Calculated properties

| Crystal | Case | Method | Remark | Result |
|---|---|---|---|---|
| the aqueous reaction H13FSi9 (SMILES F[Si]12[SiH2][SiH]3[SiH2][SiH]([SiH2][SiH]1[SiH2]3)[SiH2]2) + H2O → H15FOSi9 (SMILES O[Si]1(F)[SiH2][SiH]2[SiH2][SiH]([SiH3])[SiH2][SiH]1[SiH2]2) | undissociated molecules at 1 mol/L in pure water, no explicit solvent | LC-ωPBE-D3(BJ)/SMD//B3LYP-D4 | checked against only a few measurements | Gibbs energy of reaction at 25 °C -62.4 kJ/mol |
| reaction HF + Si(SiH<sub>3</sub>)<sub>3</sub>(SiH<sub>2</sub>OH) → SiH<sub>2</sub>F(OH) + SiH(SiH<sub>3</sub>)<sub>3</sub> in aqueous solution | 1 M in pure H2O, no dissociation, no explicit solvent waters | PBE0-D3(BJ)/SMD//B3LYP-D4 | checked against only a few measurements; the continuum hydrates HF too weakly | Gibbs energy of reaction at 25 °C -115.4 kJ/mol |
| reaction CH<sub>3</sub>C(O)OOH + GeH(GeH<sub>3</sub>)<sub>2</sub>(SiH<sub>3</sub>) → CH<sub>3</sub>COOH + GeH(GeH<sub>3</sub>)(SiH<sub>3</sub>)(OGeH<sub>3</sub>) in aqueous solution | 1 M in pure H2O, no dissociation, no explicit solvent waters | DLPNO-CCSD(T)/CBS//B3LYP-D4 plus ωB97M-V/SMD solvation | checked against only a few measurements | Gibbs energy of reaction at 25 °C -338.4 kJ/mol |
| HCl + Nb(O)(OH)2(ONb(O)(OH)2) → Nb(O)Cl(OH)2 + Nb(O)(OH)3 (in water) | purely implicit solvation in pure water, undissociated molecules at 1 M | PBE0-D3(BJ)/SMD//B3LYP-D4 | checked against only a few measurements | Gibbs energy of reaction at 25 °C -19.9 kJ/mol |
| reaction HF + GeH(OH)(SiH<sub>3</sub>)<sub>2</sub> → GeHF(OH)(SiH<sub>3</sub>) + SiH<sub>4</sub> in aqueous solution | 1 M in pure H2O, no dissociation, no explicit solvent waters | r2SCAN-D4/SMD//B3LYP-D4 | checked against only a few measurements; the continuum hydrates HF too weakly | Gibbs energy of reaction at 25 °C -63.2 kJ/mol |
| reaction CH<sub>3</sub>C(O)OOH + SiHF<sub>2</sub>(OH) → CH<sub>3</sub>COOH + SiF<sub>2</sub>(OH)<sub>2</sub> in aqueous solution | 1 M in pure H2O, no dissociation, no explicit solvent waters | LC-ωPBE-D3(BJ)/SMD//B3LYP-D4 | checked against only a few measurements | Gibbs energy of reaction at 25 °C -448.5 kJ/mol |
| reaction NH<sub>2</sub>OH + SiH(SiH<sub>3</sub>)<sub>3</sub> → SiH(ONH<sub>2</sub>)(SiH<sub>3</sub>)<sub>2</sub> + SiH<sub>4</sub> in aqueous solution | 1 M in pure H2O, no dissociation, no explicit solvent waters | ωB97M-V/SMD//B3LYP-D4 | checked against only a few measurements | Gibbs energy of reaction at 25 °C -53.5 kJ/mol; electronic energy of reaction -47.6 kJ/mol |
| reaction H<sub>2</sub>O + GaCl<sub>2</sub>(AsH<sub>2</sub>)(H<sub>2</sub>O) → AsH<sub>3</sub> + GaCl<sub>2</sub>(OH)(H<sub>2</sub>O) in aqueous solution | 1 M in pure H2O, no dissociation, no explicit solvent waters | r2SCAN-D4/SMD//B3LYP-D4 | checked against only a few measurements | Gibbs energy of reaction at 25 °C 1.2 kJ/mol |
| the aqueous reaction CH3C(O)OOH + SiH2(CH3)(SiH2OH) → CH3COOH + SiH2(CH3)(OSiH2OH) | undissociated molecules at 1 mol/L in pure water, no explicit solvent | ωB97M-V/SMD//B3LYP-D4 | checked against only a few measurements | Gibbs energy of reaction at 25 °C -553.6 kJ/mol; electronic energy of reaction -561.1 kJ/mol |
| reaction HCl + Ge(OH)<sub>2</sub>(GeH<sub>3</sub>)<sub>2</sub> → GeH<sub>4</sub> + GeCl(OH)<sub>2</sub>(GeH<sub>3</sub>) in aqueous solution | 1 M in pure H2O, no dissociation, no explicit solvent waters | DLPNO-CCSD(T)/CBS//B3LYP-D4 plus ωB97M-V/SMD solvation | checked against only a few measurements | Gibbs energy of reaction at 25 °C -57.6 kJ/mol |
| reaction S(O)<sub>2</sub>(OH)(OOH) + SiH<sub>2</sub>(SiH<sub>3</sub>)<sub>2</sub> → H<sub>2</sub>SO<sub>4</sub> + SiH(OH)(SiH<sub>3</sub>)<sub>2</sub> in aqueous solution | 1 M in pure H2O, no dissociation, no explicit solvent waters | r2SCAN-D4/SMD//B3LYP-D4 | checked against only a few measurements | Gibbs energy of reaction at 25 °C -409.7 kJ/mol |
| conversion of NH<sub>2</sub>OH + Ti(OH)<sub>3</sub>(OTi(OH)<sub>3</sub>) to Ti(OH)<sub>3</sub>(ONH<sub>2</sub>) + Ti(OH)<sub>4</sub> in water | 1 M in pure H2O, no dissociation, no explicit solvent waters | ωB97M-V/C-PCM//B3LYP-D4 | checked against only a few measurements | Gibbs energy of reaction at 25 °C -13.5 kJ/mol |
| reaction H<sub>2</sub>O<sub>2</sub> + Si(GeH<sub>3</sub>)(OSiH<sub>3</sub>)<sub>3</sub> → H<sub>2</sub>O + Si(OGeH<sub>3</sub>)(OSiH<sub>3</sub>)<sub>3</sub> in aqueous solution | 1 M in pure H2O, no dissociation, no explicit solvent waters | PBE0-D3(BJ)/SMD//B3LYP-D4 | checked against only a few measurements | Gibbs energy of reaction at 25 °C -453.6 kJ/mol |
| the aqueous reaction H2O2 + SiH3(GeH3) → H2O + SiH2(OH)(GeH3) | undissociated molecules at 1 mol/L in pure water, no explicit solvent | ωB97M-V/C-PCM//B3LYP-D4 | checked against only a few measurements | Gibbs energy of reaction at 25 °C -404.7 kJ/mol |
| the aqueous reaction NH2OH + Si(OH)3(N(SiH3)2) → Si(OH)3(ONH2) + SiH3(NHSiH3) | undissociated molecules at 1 mol/L in pure water, no explicit solvent | ωB97M-V/SMD//B3LYP-D4 | checked against only a few measurements | Gibbs energy of reaction at 25 °C -25.7 kJ/mol; electronic energy of reaction -16.6 kJ/mol |
| reaction Si(OH)(CH<sub>3</sub>)<sub>2</sub>(OSi(OH)<sub>3</sub>) + HF = SiF(OH)(CH<sub>3</sub>)<sub>2</sub> + Si(OH)<sub>4</sub> (aqueous, as written) | 1 M in pure H2O, no dissociation, no explicit solvent waters | ωB97M-V/SMD//B3LYP-D4 | checked against only a few measurements; the continuum hydrates HF too weakly | Gibbs energy of reaction at 25 °C -39.1 kJ/mol; electronic energy of reaction -28.6 kJ/mol |
| the aqueous reaction NH2OH + Si(OH)3(NHSiH3) → Si(OH)3(ONH2) + SiH3(NH2) | undissociated molecules at 1 mol/L in pure water, no explicit solvent | PBE0-D3(BJ)/SMD//B3LYP-D4 | checked against only a few measurements | Gibbs energy of reaction at 25 °C -19.6 kJ/mol |
| the aqueous reaction H3PO4 + Mo(O)2(OH)(OMo(O)2(OH)) → P(O)(OH)2(OMo(O)2(OH)) + Mo(O)2(OH)2 | undissociated molecules at 1 mol/L in pure water, no explicit solvent | ωB97M-V/SMD//B3LYP-D4 | checked against only a few measurements | Gibbs energy of reaction at 25 °C 11.1 kJ/mol; electronic energy of reaction 11.8 kJ/mol |
| aqueous reaction Si(OH)2(OSiH3)(CH=CH2) + HF → SiF(OH)2(CH=CH2) + SiH3(OH) | 1 M in pure H2O, no dissociation, no explicit solvent waters | LC-ωPBE-D3(BJ)/SMD//B3LYP-D4 | checked against only a few measurements; the continuum hydrates HF too weakly | Gibbs energy of reaction at 25 °C -28.5 kJ/mol |
| reaction H<sub>2</sub>O + GeH<sub>2</sub>(OH)(SnH<sub>3</sub>) → GeH<sub>2</sub>(OH)<sub>2</sub> + SnH<sub>4</sub> in aqueous solution | 1 M in pure H2O, no dissociation, no explicit solvent waters | r2SCAN-D4/SMD//B3LYP-D4 | checked against only a few measurements | Gibbs energy of reaction at 25 °C -7.0 kJ/mol |
| the aqueous reaction SiF(NHSiH3)3 + H2O2 → SiH3(NH2) + SiF(OOH)(NHSiH3)2 | undissociated molecules at 1 mol/L in pure water, no explicit solvent | DLPNO-CCSD(T)/CBS//B3LYP-D4 plus ωB97M-V/SMD solvation | checked against only a few measurements | Gibbs energy of reaction at 25 °C -10.8 kJ/mol |
| reaction SiH<sub>3</sub>F + H<sub>2</sub>O<sub>2</sub> → H<sub>2</sub>O + SiH<sub>2</sub>F(OH) in aqueous solution | 1 M in pure H2O, no dissociation, no explicit solvent waters | PBE0-D3(BJ)/SMD//B3LYP-D4 | checked against only a few measurements | Gibbs energy of reaction at 25 °C -437.0 kJ/mol |
| the aqueous reaction H2O + SiF3(OGe(OH)3) → SiF3(OH) + Ge(OH)4 | undissociated molecules at 1 mol/L in pure water, no explicit solvent | ωB97M-V/SMD//B3LYP-D4 | checked against only a few measurements | Gibbs energy of reaction at 25 °C -3.4 kJ/mol; electronic energy of reaction 14.2 kJ/mol |
| formation of P(O)(OH)<sub>2</sub>(OHf(OH)<sub>3</sub>) and Hf(OH)<sub>4</sub> from H<sub>3</sub>PO<sub>4</sub> and Hf(OH)<sub>3</sub>(OHf(OH)<sub>3</sub>) in water | 1 M in pure H2O, no dissociation, no explicit solvent waters | ωB97M-V/C-PCM//B3LYP-D4 | checked against only a few measurements | Gibbs energy of reaction at 25 °C -9.7 kJ/mol |
| aqueous reaction H3PO4 + [Si(OH)3(OIn(OH)3)]⁻ → [P(O)(OH)2(OIn(OH)3)]⁻ + Si(OH)4 | 1 M in pure H2O, no dissociation, no explicit solvent waters | PBE0-D3(BJ)/SMD//B3LYP-D4 | checked against only a few measurements | Gibbs energy of reaction at 25 °C -47.0 kJ/mol |
| reaction HF + GeF(GeH<sub>3</sub>)<sub>3</sub> → GeF<sub>2</sub>(GeH<sub>3</sub>)<sub>2</sub> + GeH<sub>4</sub> in aqueous solution | 1 M in pure H2O, no dissociation, no explicit solvent waters | r2SCAN-D4/SMD//B3LYP-D4 | checked against only a few measurements; the continuum hydrates HF too weakly | Gibbs energy of reaction at 25 °C -41.5 kJ/mol |
| reaction HF + SiH(OH)<sub>2</sub>(NHSiH<sub>3</sub>) → SiH<sub>3</sub>(NH<sub>2</sub>) + SiHF(OH)<sub>2</sub> in aqueous solution | 1 M in pure H2O, no dissociation, no explicit solvent waters | ωB97M-V/SMD//B3LYP-D4 | checked against only a few measurements; the continuum hydrates HF too weakly | Gibbs energy of reaction at 25 °C -73.5 kJ/mol; electronic energy of reaction -65.8 kJ/mol |
| reaction H<sub>2</sub>O + Ge(SiH<sub>3</sub>)<sub>3</sub>(SiH<sub>2</sub>OH) → SiH<sub>2</sub>(OH)<sub>2</sub> + GeH(SiH<sub>3</sub>)<sub>3</sub> in aqueous solution | 1 M in pure H2O, no dissociation, no explicit solvent waters | ωB97M-V/C-PCM//B3LYP-D4 | checked against only a few measurements | Gibbs energy of reaction at 25 °C -93.9 kJ/mol |
| conversion of H<sub>2</sub>O + Si(OH)<sub>3</sub>(OB(OH)<sub>2</sub>) to B(OH)<sub>3</sub> + Si(OH)<sub>4</sub> in water | 1 M in pure H2O, no dissociation, no explicit solvent waters | r2SCAN-D4/SMD//B3LYP-D4 | checked against only a few measurements | Gibbs energy of reaction at 25 °C -11.2 kJ/mol |
| reaction HF + GeH(GeH<sub>3</sub>)(SiH<sub>3</sub>)<sub>2</sub> → GeHF(GeH<sub>3</sub>)(SiH<sub>3</sub>) + SiH<sub>4</sub> in aqueous solution | 1 M in pure H2O, no dissociation, no explicit solvent waters | DLPNO-CCSD(T)/CBS//B3LYP-D4 plus ωB97M-V/SMD solvation | checked against only a few measurements; the continuum hydrates HF too weakly | Gibbs energy of reaction at 25 °C -16.2 kJ/mol |
| the aqueous reaction Br2 + In(OH)2(SbH2)(H2O) → SbH2Br + InBr(OH)2(H2O) | undissociated molecules at 1 mol/L in pure water, no explicit solvent | r2SCAN-D4/SMD//B3LYP-D4 | checked against only a few measurements | Gibbs energy of reaction at 25 °C -235.4 kJ/mol |
| reaction Cl<sub>2</sub> + Ga(OH)<sub>2</sub>(AsH<sub>2</sub>)(H<sub>2</sub>O) → AsH<sub>2</sub>Cl + GaCl(OH)<sub>2</sub>(H<sub>2</sub>O) in aqueous solution | 1 M in pure H2O, no dissociation, no explicit solvent waters | ωB97M-V/SMD//B3LYP-D4 | checked against only a few measurements | Gibbs energy of reaction at 25 °C -279.2 kJ/mol; electronic energy of reaction -280.5 kJ/mol |